Calculated properties

perfect crystal of bcc Mo, pulled normal to (431) at 0 K with the lateral lattice held and no shear, in its smallest cell, which allows no slip, tension positive / r2SCAN meta-GGA / σnn(ε = 18%) 40.6 GPa / σnn(ε = 21%) 42.6 GPa / σnn(ε = 24%) 43.9 GPa / σnn(ε = 27%) 44.6 GPa / σnn(ε = 30%) 44.9 GPa / σnn(ε = 30.75%) 44.9 GPa
Se substituting for Cu at the Σ5 (210)[001] symmetric tilt grain boundary in fcc Cu, one Se atom per 0.14 nm² of boundary, pulled along its normal at 0 K with the lateral lattice held, 30-site bicrystal 3.6 Å across at its narrowest with boundaries 12 Å apart, strain counted from the clean bicrystal's length, tension positive / r2SCAN meta-GGA (remark: not fully relaxed; a rearranged structure's, as it has already given way in part) / σnn(ε = 22.5%) 9.4 GPa / σnn(ε = 24%) 9.6 GPa
the Σ3 (112)[1-10] symmetric tilt grain boundary in CsCl-type NiAl, pulled along its normal at 0 K with the lateral lattice held, 44-site bicrystal 4.0 Å across at its narrowest with boundaries 13 Å apart, 450 eV cutoff, strain counted from the clean bicrystal's length, tension positive / RPBE / σnn(ε = 15.75%) 18.9 GPa
(11-21)[1-100] symmetric tilt boundary in hexagonal close-packed Ti, pulled along its normal at 0 K with the lateral lattice held, 36-site bicrystal 5.1 Å across at its narrowest with boundaries 13 Å apart, 450 eV cutoff, strain counted from the clean bicrystal's length, tension positive / RPBE (remark: a lower structure of the boundary may exist; the cell's two boundaries interact) / σnn(ε = 30%) 15.7 GPa